{"compound": "amorphous InGaZnO4 generated with a cooling rate of 3 K/ps", "system": "O atom (bonded to 1 In and 2 Ga; 2.97 Å from the defect) at interstitial H (charge -1; as a hydroxyl; nearest metals Ga at 2.4 Å, Ga at 2.4 Å, Zn at 2.5 Å, In at 3.1 Å and In at 3.2 Å)", "method": "LAK on r2SCAN geometries", "remark": "such values missed their lab check; a learned potential made the glass; metals trap two of the electrons, and in HSE06 such forms are almost never as stable as charge +1; includes a lasting rearrangement of the glass", "¹⁷O quadrupole coupling C_Q (eQV_zz/h) [MHz]": 5.61}
{"compound": "ferroelectric orthorhombic (Pca2_1) HfO2 with 3.12% uncompensated oxygen vacancies (per O site)", "system": "(001) thin film biaxially strained by -2%, Hf32O62 simulation cell", "method": "r2SCAN+rVV10", "Z*(Hf), mean [e]": 5.14, "Z*(O), mean [e]": -2.65}
{"compound": "reactant complex (RC) of the oxidative addition W(CO)5(g) + SiH2Cl2(g) → WH(SiHCl2)(CO)5(g)", "system": "S = 0", "method": "ωB97X-D3(BJ)", "ΔS with respect to the free reactants at 298 K and 1 bar [J/(mol K)]": -158.8, "length of the additional W-Cl bond between the two reactants [Å]": 2.64, "Mayer bond order for the additional inter-reactant W-Cl bond": 0.28, "net Hirshfeld charge on the first reactant moiety [e]": -0.21}
{"compound": "cubic GaAs", "space_group": "No. 216", "system": "stretched along [100], otherwise unconstrained", "method": "DFT (r2SCAN)", "volume strain ε_V in tension at ε = 30% [%]": 17.2, "volume strain ε_V in tension at ε = 32.5% [%]": 18.3, "volume strain ε_V in tension at ε = 35% [%]": 18.8}
{"compound": "Si in place of Hf at the 180° domain wall on (100) in polar orthorhombic (Pca21) Hf0.5Zr0.5O2", "system": "with the tetragonal pattern kept and the polar layers in register, cations ordered in planes that alternate along c, charge 0, defect at (0, 0, 0) of the non-polar parent's cell, one defect per 51 Å² of wall", "method": "r2SCAN+rVV10", "minimum Si bond length at the lowest-energy domain-wall site [Å]": 1.67, "Bader charge on Si at the lowest-energy domain-wall site [e]": 3.30, "shortest bond length of Si in the energetically favoured domain [Å]": 1.67, "q_Bader(Si) in the preferred domain [e]": 3.30}
{"compound": "orthorhombic ZrSi2", "space_group": "No. 63", "system": "(021) face, outer planes as cut: Si/Si/Si/Zr at depths of 0.0/0.9/1.3/2.0 Å, axes: 3.7 × 14.8 × 3.7 Å", "experiment": "ZrSi2 (Cmcm): work function = 3.95 eV", "method": "optB88-vdW//rev-vdW-DF2", "remark": "not checked against measurements; the surface reconstructs far from this termination", "electron work function [eV]": 4.7}
{"compound": "the gas-phase reaction SrCp2 → SrCp + Cp", "method": "a collision-limit estimate on PBE0-D3(BJ)", "remark": "not checked against measurements", "log10 k_∞ (s⁻¹), upper bound, 200 °C": -21.2, "log10 k_∞ (s⁻¹), upper bound, 300 °C": -14.2, "log10 k_∞ (s⁻¹), upper bound, 400 °C": -9.3}
{"compound": "the reaction SiH2F* → SiH2* + F* on Si-terminated CoSi2(111)", "method": "r2SCAN+rVV10//rev-vdW-DF2", "remark": "not checked against measurements", "reaction energy at infinite separation of the adsorbed species [eV]": 0.01}
{"compound": "the aqueous cleavage of the Si-O bond of Si(OH)2-O in the ring Si(OH)2O(Si(OH)2O) (a cluster model of strained SiO2) by acid hydrolysis with H3O⁺", "system": "3 further explicit waters, etchant at 1 mol/L, associative path", "method": "r2SCAN-D4/SMD//B3LYP-D4", "remark": "this method missed its lab check; probably too high, as the hydronium must stay beside the bond", "Gibbs energy change ΔG for forming the prereaction complex from the separated reactants at 25 °C [kJ mol⁻¹]": 25.9, "G(TS1) − G(separated reactants) for Si–O formation at 25 °C [kJ mol⁻¹]": 35.6, "ΔG_IM relative to the sum of the isolated reactants (adduct intermediate, T = 25 °C) [kJ mol⁻¹]": 33.1, "G(product complex) − G(separated reactants) at 25 °C [kJ mol⁻¹]": -61.0}
{"compound": "amorphous In-Ga-Zn oxide (In:Ga:Zn = 2:3:1)", "system": "In atom (bonded to 7 O; to 6 O without the defect; 3.94 Å from the defect) at interstitial H (charge -1; as H on metal; nearest metals Ga at 1.6 Å, In at 2.2 Å, Ga at 3.0 Å, Zn at 3.0 Å and Ga at 3.3 Å)", "method": "DFT (r2SCAN)", "remark": "such values missed their lab check, which had only other elements; a learned potential made the glass; usually not the lowest form at this charge; includes a lasting rearrangement of the glass", "quadrupole coupling constant C_Q of ¹¹⁵In [MHz]": -298, "quadrupolar asymmetry": 0.41}
{"compound": "gas-phase dissociative ionization e⁻ + SiMe(NHMe) → Si(NHMe)⁺ + CH3 + 2 e⁻", "method": "PBE0-D3(BJ)//ωB97X-D3(BJ)", "remark": "not checked against measurements", "0 K thermochemical threshold energy [eV]": 9.78}
{"compound": "CH3OH* dissociation to CH3O* + H* on the NiSi(111) surface exposing both Ni and Si", "method": "optB88-vdW//rev-vdW-DF2", "remark": "the same calculation in rev-vdW-DF2 missed its lab check", "reaction barrier measured from the adsorbed reactant [eV]": 0.27, "E_TS relative to the gas-phase reactant [eV]": -0.57}
{"compound": "nitrogen-doped t-HfO2 (P42/nmc), anion-site dopant fraction 9.38%, compensating oxygen-vacancy fraction 4.69% of O sites", "system": "fully relaxed Hf32O55N6 supercell", "method": "hybrid DFT (HSE06)", "remark": "not checked against measurements; the tetragonal cell is distorted, and is tetragonal only on average", "calculated band gap (counting any defect levels) [eV]": 4.8}
{"compound": "(11-23) symmetric tilt grain boundary about the [1-100] axis in hcp Re", "method": "r2SCAN + Landauer transport", "remark": "this method missed its lab check", "resistance–area product (RA) [fΩ m²]": 0.869, "average electron reflection coefficient [%]": 52.9, "area-normalised Landauer conductance, G/A [×10¹⁵ S/m²]": 0.6095}
{"compound": "the gas-phase ion-pair formation e⁻ + GeH(OMe) → GeH⁻ + OCH3⁺ (rearranged) + e⁻", "method": "ωB97M-V//ωB97X-D3(BJ)", "remark": "not checked against measurements", "0 K thermochemical threshold energy [eV]": 9.83}
{"compound": "rocksalt TiC", "space_group": "No. 225", "system": "Cr-for-Ti substitution (Cr_Ti)", "method": "DFT (r2SCAN)", "remark": "not checked against measurements", "relaxation volume [Å³]": -2.8, "local magnetic moment on the solute atom [μ_B]": 1.8, "total magnetization change on defect formation [μ_B]": 1.9, "slope of the defect formation energy versus biaxial strain in the (001) plane (tensile positive) [meV/%]": 69, "∂E_form/∂ε for [100] uniaxial loading with free lateral relaxation, tensile strain positive [meV/%]": 28}
{"compound": "Ge–Si bond oxidation by peracetic acid in water (GeH3–SiH3 cluster model of SiGe)", "system": "microsolvated by 3 additional H2O, etchant at 1 M, multistep oxidative route, not the lowest identified", "method": "ωB97M-V/C-PCM//B3LYP-D4", "remark": "this method missed its lab check; ωB97M-V's barriers for Ge and SiGe are far above those from measured etch rates", "Δ‡G at 25 °C (greatest increase from the reactants or any preceding local minimum) [kJ mol⁻¹]": 129.0}
{"compound": "bare monoclinic HfO2(-111)", "system": "one impact of a neutral 5 eV O atom, incident along the normal, aimed at a point 0.1 Å from the highest Hf atom, on a line that passes 1.69 Å from O at the top and 0.10 Å from Hf 0.9 Å below the top, slab at 0 K", "method": "r2SCAN molecular dynamics", "remark": "not checked against measurements; one trajectory, not a mean", "number of target bonds broken and not re-formed": 0.00}
{"compound": "decomposition of surface-bound Si2H6 to surface-bound SiH3SiH2 and H on Mo(110) with 5.3 coadsorbed Cl atoms per nm²", "system": "supercell area of 1.12 nm²", "method": "optB88-vdW//rev-vdW-DF2", "remark": "the same calculation in rev-vdW-DF2 missed its lab check on clean surfaces' barriers; the top lies below the separated reactants or products", "E_TS relative to the gas-phase reactant [eV]": -2.30}
{"compound": "CH3OH* → CH2OH* + H* on Ru(10-11)", "method": "r2SCAN+rVV10//rev-vdW-DF2", "remark": "not checked against measurements", "reaction energy at infinite separation of the adsorbed species [eV]": -0.60}
{"compound": "cubic Ta", "space_group": "No. 229", "system": "impurity-diffusion jump of one molybdenum atom into a neighboring tantalum vacancy, jump vector (0.5, 0.5, 0.5) in fractional coordinates, jump length 2.86 Å", "method": "LAK + a wind-force scattering model", "remark": "the same calculation in r2SCAN missed its lab check; its sign is often wrong in transition metals", "electron-wind parameter K = ρZ_wind for I ∥ jump vector, counted negative when the wind drives the atom along the electron flow [μΩ-cm]": 96}
{"compound": "amorphous In-Zn oxide (In:Zn = 1:1)", "system": "O atom (bonded to 1 In and 3 Zn; 3.01 Å from the defect) at an O vacancy (charge +2; the missing O was bonded to 3 In and 1 Zn; nearest metals Zn at 2.1 Å, In at 2.4 Å, In at 2.6 Å, In at 2.7 Å and Zn at 2.8 Å)", "method": "HSE06 on r2SCAN geometries", "remark": "such values missed their lab check; a learned potential made the glass", "¹⁷O quadrupole coupling C_Q (eQV_zz/h) [MHz]": 4.20}
{"compound": "vacant O site in amorphous In–Ga oxide (In:Ga = 2:1)", "system": "mean across samples", "method": "HSE06 + transition-state theory with r2SCAN prefactors", "remark": "a learned potential made the glass; not checked against measurements", "log₁₀(D / cm² s⁻¹) in charge state +2 at 100 °C": -18.8, "log₁₀(D / cm² s⁻¹) in charge state +2 at 200 °C": -15.0, "log₁₀(D / cm² s⁻¹) in charge state +2 at 300 °C": -12.6, "log₁₀(D / cm² s⁻¹) in charge state +2 at 400 °C": -10.9}
{"compound": "C interstitial at the asymmetric Σ75 (3 -4 0)/(2 -11 10) GB (θ = 52.2°) in CsCl-structured NiAl", "system": "MLIP stability rank 3/108 (rank 1 most stable), solute coverage 0.81 atoms/nm²", "method": "PBEsol + Landauer transport", "remark": "the same calculation in r2SCAN missed its lab check on pure metals' clean boundaries; may depend on the cell's size; may not be converged", "Δγ_GB (specific resistance change from the clean GB) [fΩ m²]": 0.020, "resistance–area product (RA) [fΩ m²]": 0.709, "mean probability of electron backscattering into the (3 -4 0) grain for incidence from that grain [%]": 42.1, "mean probability of electron backscattering into the (2 -11 10) grain for incidence from that grain [%]": 42.5, "area-normalised Landauer conductance, G/A [×10¹⁵ S/m²]": 0.5967}